When LaZnCd (P63/mmc) is calculated with hybrid DFT (HSE06) (remark: doubtful: the cell and its end members may not have kept one structure), the ΔE_mix vs. P6/mmm LaCd₂ and P6/mmm LaZn₂ is 17.71 meV/atom.